Calculated properties

According to DFT-PBEsol, a (110)-oriented VNi surface in P4/mmm (8.8 Å thin film) has a density of states within about 0.2 eV of the Fermi level of 1.276 states/eV per atom.